## BaCoS₂O₈ (No. 12)
PBEsol results
remark: doubtful: the cells may differ in a second way, such as a distortion that only some of them made, so their differences needn't come from the stated change; without LO-TO splitting
ω_max(Γ): 1210 cm-1

## MnRuNiAl (No. 216)
HSE06 results
remark: without LO-TO splitting
ω_max(Γ): 301 cm-1

## Cs₂PbCl₆ (No. 164)
PET-OMat-S (machine-learned potential) results
remark: without LO-TO splitting
ω_max(Γ): 244 cm-1

## Sn₂S₃ (No. 164), on the lattice of Sn2Se3
rVV10 results
remark: without LO-TO splitting
ω_max(Γ): 235 cm-1

## Zr₃MoPt₂ (No. 123)
PET-OMat-S (machine-learned potential) results
remark: without LO-TO splitting
ω_max(Γ): 213 cm-1

## VS (Pnma), +1% biaxial strain in the (001) plane
r2SCAN results
remark: without LO-TO splitting
ω_max(Γ): 397 cm-1

## Pb₃Si₅ (No. 121), on the lattice of Sn3Si5
HSE06 results
remark: without LO-TO splitting
ω_max(Γ): 488 cm-1

## LaPdSi (No. 187)
vdW-DF-cx results
remark: doubtful: it relaxed to a cell whose proportions differ from the given one's by over 8%; without LO-TO splitting
ω_max(Γ): 288 cm-1

## WZnAl₂ (No. 119), -2% biaxial strain in the (001) plane
PBEsol results
remark: without LO-TO splitting
ω_max(Γ): 394 cm-1

## Au₃Zn (No. 123)
LDA results
remark: without LO-TO splitting
ω_max(Γ): 185 cm-1

## CsZn₄BiAs₂ (No. 123)
LDA results
remark: without LO-TO splitting
ω_max(Γ): 215 cm-1

## NbVAu₂ (No. 123), -0.75% biaxial strain in the (110) plane
optPBE-vdW results
remark: without LO-TO splitting
ω_max(Γ): 195 cm-1

## ordered AlP₀.₅Sb₀.₅ (No. 26), +2.4% uniaxial strain along [001]
r2SCAN+D3(BJ)-ATM results
remark: without LO-TO splitting
ω_max(Γ): 411 cm-1

## In₃GaTe₂SeS (No. 8), +6.75% shear strain between [001] and [010]
r2SCAN+D3(BJ) results
remark: without LO-TO splitting
ω_max(Γ): 287 cm-1

## ScRh₂NiB (No. 123)
rev-vdW-DF2 results
remark: without LO-TO splitting
ω_max(Γ): 623 cm-1

## Cu₂HgGeS₂Te₂ (No. 42), +0.8% biaxial strain in the (010) plane
r2SCAN results
remark: without LO-TO splitting
ω_max(Γ): 307 cm-1